First-principles data

Q: What does HSE06 hybrid DFT give for BaRhZn2 (R-3m)?
A: The N(E) within ~0.2 eV of EF is 0.368 states/eV per atom.

Q: What does r2SCAN meta-GGA give for CaAu2GeS2Se2 (C2)?
A: The electron effective mass m* is 0.33 m_e.

Task: estimate the HISS result for PbMgSnSe3 (Imm2).
Answer: electron effective mass m* 0.21 m_e

Task: estimate the PET-OMat-S (machine-learned potential) result for LiYSSe (R3m).
Answer: ΔHf -1.79 eV per atom